PBEsol ΔSCF on r2SCAN+rVV10 geometries predicts that a Nb atom (in Cl2Nb; bonded to 2 Cl, and to 4 W of the surface) of reacted NbCl5 (split into Cl2Nb (on W) and 3 × Cl (on W)) on bare W(110) (coverage 0.88 per nm²) (remark: its lab check passed, but had no case like this; its calibration, in a metal, may not carry over; other products may be lower; less sure for a transition metal in a compound) has a BE(Nb 3d5/2) relative to the Fermi edge with single-line experimental calibration of 203.24 eV.